Calculated properties

formula; symmetry; theory; volume [Å³/atom]
AgCuGa2O4; No. 187; MACE-MPA-0 (machine-learned potential); 12.0